compound & case & theory & remark & vacuum level offset ΔE_vac (positive polar face minus negative polar face) [eV] \\
\hline
substrate-free Hf₀.₅Zr₀.₅O₂ film with a thickness of 4 cation layers, cut parallel to the (001) plane of the polar Pca21 crystal & polar axis c, Hf and Zr in alternate planes, with 2 H2O taken up on each face and 1 × (H⁺ taken off on the positive face and H⁺ added on the negative face) per 26 Å² cell & PBEsol on r2SCAN+rVV10 geometries & not checked against measurements; sensitive to the arrangement of H & 0.38 \\
substrate-free ZrO₂ film with a thickness of 8 cation layers, cut parallel to the (101) plane of the polar Pca21 crystal & polar axis c, at -1.5% biaxial strain, with 1 × (OH⁻ added on the positive face and H⁺ added on the negative face) per 36 Å² cell & LDA on r2SCAN+rVV10 geometries & not checked against measurements; sensitive to the arrangement of H & -0.08 \\
substrate-free HfO₂ film with a thickness of 5 cation layers, cut parallel to the (111) plane of the polar Pca21 crystal & polar axis c, with 1 HCl taken up on each face per 45 Å² cell & PBEsol on r2SCAN+rVV10 geometries & not checked against measurements; sensitive to the arrangement of H & -2.13 \\